Calculated properties

GGA-PBE gives a neutral tungsten vacancy (site 1 of 2) in MoW2TaSe8 [Pmm2] (24 atoms per supercell) a density of electronic states g(E) within roughly 0.4 eV on either side of the Fermi level of 0.256 states/eV per atom.
PBE+D3(BJ) predicts that a neutral selenium vacancy (site 1 of 4) in Mo2WTaSe8 [Pmm2] (24 atoms per supercell) has a density of electronic states g(E) within roughly 0.4 eV on either side of the Fermi level of 0.364 states/eV per atom.
r2SCAN meta-GGA gives a lead-on-niobium substitution (site 1 of 3) in Nb3Ta2HfN6 [Pm] (substitution level 1/6) a density of electronic states g(E) within roughly 0.4 eV on either side of the Fermi level of 0.278 states/eV per atom.
GGA-PBEsol gives the neutral tantalum self-interstitial in NbTa5N3 [Cm] (27 atoms per supercell) a density of electronic states g(E) within roughly 0.4 eV on either side of the Fermi level of 0.431 states/eV per atom.
PBE+D3(BJ) gives a phosphorus-on-sulfur substitution (site 2 of 3) in Zr2S3Se [P3m1] (substitution level 1/12) (remark: doubtful) a density of electronic states g(E) within roughly 0.4 eV on either side of the Fermi level of 0.325 states/eV per atom.
GGA-PBE gives HfTiTe10 [Amm2] a density of electronic states g(E) within roughly 0.4 eV on either side of the Fermi level of 0.183 states/eV per atom.
GGA-PBEsol predicts that TaNb2TiC4 [P2/m] has a density of electronic states g(E) within roughly 0.4 eV on either side of the Fermi level of 0.335 states/eV per atom.
r2SCAN meta-GGA gives ε-FeSi-type nickel monosilicide a density of electronic states g(E) within roughly 0.4 eV on either side of the Fermi level of 0.320 states/eV per atom.
GGA-PBEsol predicts that the neutral indium self-interstitial in AlInScAs3 [P3m1] (24 atoms per supercell) has a density of electronic states g(E) within roughly 0.4 eV on either side of the Fermi level of 0.312 states/eV per atom.
DFT-LDA gives an antimony-on-bismuth substitution in BiPbAu4 [I-4m2] (1-in-4 doping, with -0.8% equibiaxial strain parallel to (001)) a density of electronic states g(E) within roughly 0.4 eV on either side of the Fermi level of 0.327 states/eV per atom.
r2SCAN+rVV10 predicts that hexagonal vanadium diboride has a density of electronic states g(E) within roughly 0.4 eV on either side of the Fermi level of 0.368 states/eV per atom.
GGA-PBE gives palladium disulfide [Pbca] a density of electronic states g(E) within roughly 0.4 eV on either side of the Fermi level of 0.203 states/eV per atom.
GGA-PBEsol gives a neutral antimony antisite on the boron site in GaBSb2 [R3m] (28 atoms per supercell) a density of electronic states g(E) within roughly 0.4 eV on either side of the Fermi level of 0.146 states/eV per atom.
GGA-PBEsol gives a neutral magnesium vacancy (site 3 of 7) in InMg10As [Amm2] (36 atoms per supercell) a density of electronic states g(E) within roughly 0.4 eV on either side of the Fermi level of 0.394 states/eV per atom.
r2SCAN+D3(BJ)-ATM predicts that NbSnTe4 [P2/m] has a density of electronic states g(E) within roughly 0.4 eV on either side of the Fermi level of 0.450 states/eV per atom.
r2SCAN meta-GGA gives a neutral Cd-on-Os antisite (next to 5 Cd, 4 Os and 4 Si) in Os4Cd3Si3 [C2/m] (30-atom cell) a density of electronic states g(E) within roughly 0.4 eV on either side of the Fermi level of 0.465 states/eV per atom.
DFT-LDA predicts that Cu2SrAs2 [I4/mmm] has a density of electronic states g(E) within roughly 0.4 eV on either side of the Fermi level of 0.355 states/eV per atom.
r2SCAN meta-GGA gives a neutral interstitial nitrogen atom in spinel Cr2CuSe4 (28 atoms per supercell) a density of electronic states g(E) within roughly 0.4 eV on either side of the Fermi level of 0.264 states/eV per atom, a spin polarisation in the vicinity of the Fermi level of 53.79 %, a net magnetic moment of the simulation cell (spin only) of 19.53 μ_B and a largest atomic spin magnetic moment of 2.730 μ_B.
GGA-PBEsol predicts that a neutral silicon antisite on the titanium site (site 1 of 2) in Ti3ZrSi8 [C222] (24 atoms per supercell) has a density of electronic states g(E) within roughly 0.4 eV on either side of the Fermi level of 0.392 states/eV per atom.
GGA-PBE predicts that Pt3SSe5 [P3m1] has a density of electronic states g(E) within roughly 0.4 eV on either side of the Fermi level of 0.232 states/eV per atom.
DFT-LDA gives a neutral tungsten antisite on the molybdenum site in MoWB4 [R3m] (24 atoms per supercell) a density of electronic states g(E) within roughly 0.4 eV on either side of the Fermi level of 0.276 states/eV per atom.
r2SCAN meta-GGA gives WMo6C7 [P-6m2] a density of electronic states g(E) within roughly 0.4 eV on either side of the Fermi level of 0.199 states/eV per atom.
r2SCAN meta-GGA predicts that the neutral cobalt self-interstitial in Al5Co2 [P63/mmc] (28 atoms per supercell) has a density of electronic states g(E) within roughly 0.4 eV on either side of the Fermi level of 0.356 states/eV per atom.
BLYP predicts that MnFeNi [P3m1] has a density of electronic states g(E) within roughly 0.4 eV on either side of the Fermi level of 1.575 states/eV per atom.
GGA-PBEsol gives Nb3CN2 [C2/m] a density of electronic states g(E) within roughly 0.4 eV on either side of the Fermi level of 0.404 states/eV per atom.
MS2 gives maldonite (BiAu2) (remark: doubtful) a density of electronic states g(E) within roughly 0.4 eV on either side of the Fermi level of 0.224 states/eV per atom.
DFT-LDA predicts that Hf2Ge [I4/mcm] has a density of electronic states g(E) within roughly 0.4 eV on either side of the Fermi level of 0.418 states/eV per atom.
GGA-PBEsol gives V substituting for Ti in YTiSi [P4/nmm] (25% V) a density of electronic states g(E) within roughly 0.4 eV on either side of the Fermi level of 1.047 states/eV per atom.
GGA-PBE gives a scandium-on-hafnium substitution in AgHf2 [I4/mmm] (x_Sc = 25%) a density of electronic states g(E) within roughly 0.4 eV on either side of the Fermi level of 0.639 states/eV per atom.
GGA-PBEsol predicts that InAgLi2 [F-43m] has a density of electronic states g(E) within roughly 0.4 eV on either side of the Fermi level of 0.331 states/eV per atom.
r2SCAN meta-GGA predicts that a zinc-on-nickel substitution in Al2NiCo [P2/m] (substitution level 1/8) has a density of electronic states g(E) within roughly 0.4 eV on either side of the Fermi level of 0.524 states/eV per atom, a spin polarisation in the vicinity of the Fermi level of -29.87 %, a net magnetic moment of the simulation cell (spin only) of 7.854 μ_B and a largest atomic spin magnetic moment of 1.077 μ_B.
GGA-PBE gives Bi substituting for Se (next to 3 W) in TaWS2Se2 [P3m1] (1 in 8) (remark: doubtful) a density of electronic states g(E) within roughly 0.4 eV on either side of the Fermi level of 0.501 states/eV per atom.